## Ti4SiN2 (Cmcm, #63)
DFT-PBEsol results
bulk modulus: 209 GPa

## SnAsSe3 (R3m)
r2SCAN+rVV10 results
bulk modulus: 41 GPa

## LiMg6Rh2 (P42/mnm, #136)
DFT-r2SCAN results
bulk modulus: 70 GPa

## Er2TeSe (R-3m)
r2SCAN+rVV10 results
bulk modulus: 81 GPa